First-principles data

We ran r2SCAN with HSE06 band edges on P on S's site in NaS2 (I-42d) (site 16e at 0.12 0.65 0.65, in the growth that favours it most) and found that its formation energy with Fermi level in mid gap is 1.94 eV.